Simulation summary

| formula | symmetry | case | functional | work function Φ [eV] | experiment |
|---|---|---|---|---|---|
| CrRhSnO$_6$ | P4$_2$nm, #102 | (001) facet, outermost layer half a layer of CrO$_2$, subsurface RhO$_2$ | r2SCAN meta-GGA | 6.2 | - |
| CaMo6S8 | R-3 | (11-20) surface, ending in S over S | r2SCAN meta-GGA | 5.3 | - |
| TaNiP | Pnma, #62 | (001) facet, outermost layer Ni, subsurface P | r2SCAN meta-GGA | 4.7 | - |
| Ba$_2$Au$_3$ | Cmcm, #63 | (021) facet, outermost layer BaAu, subsurface Au | r2SCAN meta-GGA | 2.7 | - |
| Y$_3$Ir$_2$ | I4/mcm, #140 | (101) facet, outermost layer Ir, subsurface Y | r2SCAN meta-GGA | 3.0 | - |
| Nb$_3$Se$_4$ | P6$_3$/m, #176 | (11-20) facet, outermost layer half a layer of Se, subsurface Nb | r2SCAN meta-GGA | 4.7 | - |
| Sr$_2$YRhO$_6$ | P2$_1$/c, #14 | (001) facet, outermost layer O, subsurface 2 Sr | r2SCAN meta-GGA | 3.5 | - |
| Y$_3$Co$_2$Ge$_3$ | Cmcm, #63 | (100) facet, outermost layer Y$_3$Co$_2$Ge$_3$, subsurface Y$_3$Co$_2$Ge$_3$ | r2SCAN meta-GGA | 3.9 | - |
| NiCr$_2$S$_4$ | C2/m, #12 | (30-1) facet, outermost layer 2 S, subsurface NiCr$_2$ | r2SCAN meta-GGA | 5.6 | - |
| Fe$_8$Pt | I4/mmm, #139 | (100) facet, outermost layer 3 Fe, subsurface Fe$_2$Pt | r2SCAN meta-GGA | 3.8 | - |
| Sc4GeAs2Se | P2/m | (10-1) surface, ending in Sc2GeAs over Sc2AsSe | r2SCAN meta-GGA | 4.5 | - |
| Hf2TlC | P63/mmc | (10-10) surface, ending in Tl (out of Hf2Tl) over 2 Hf (out of Hf2Tl) and 2 C | r2SCAN meta-GGA | 3.8 | - |
| Ba8CuIn2 | C2/m | (100) surface, ending in Ba over Ba and In | r2SCAN meta-GGA | 2.2 | - |
| NbFe$_6$Ge$_6$ | P6/mmm, #191 | (10-10) facet, outermost layer 2 Ge, subsurface 4 Fe | r2SCAN meta-GGA | 4.6 | - |
| Cr2B | I4/mcm | (100) surface, ending in half a plane of B over Cr | r2SCAN meta-GGA | 4.7 | Cr2B (phase not stated): work function = 2.58 eV (298 K) |
| ordered Mg$_{0.5}$Zn$_{0.5}$Ag | Fm-3m, #225 | (100) facet, outermost layer half a layer of MgZn, subsurface 2 Ag | r2SCAN meta-GGA | 3.9 | - |
| Pd$_3$As | I-4, #82 | (101) facet, outermost layer Pd, subsurface Pd and PdAs | r2SCAN meta-GGA | 4.7 | - |
| Sc$_6$CoSb$_2$ | P-62m, #189 | (11-20) facet, outermost layer 2 Sc, subsurface CoSb$_2$ | r2SCAN meta-GGA | 3.3 | - |
| Pt$_2$Sn$_3$ | P6$_3$/mmc, #194 | (0001) facet, outermost layer Sn, subsurface Pt | r2SCAN meta-GGA | 4.0 | - |
| TbTc$_2$ | P6$_3$/mmc, #194 | (0001) facet, outermost layer Tb, subsurface 3 Tc | r2SCAN meta-GGA | 2.2 | - |
| Fe$_3$Co$_4$Ge | P4/mmm, #123 | (101) facet, outermost layer half a layer of Co, subsurface FeGe | r2SCAN meta-GGA | 4.1 | - |
| Ti2NiP5 | Pnma | (100) surface, ending in P over P | r2SCAN meta-GGA | 4.8 | - |
| B2 TaRu | Pm-3m | (111) surface, ending in Ta over Ru | r2SCAN meta-GGA | 3.0 | - |
| Mg$_2$NiCu$_3$ | R-3m, #166 | (0001) facet, outermost layer Mg, subsurface Ni | r2SCAN meta-GGA | 3.9 | - |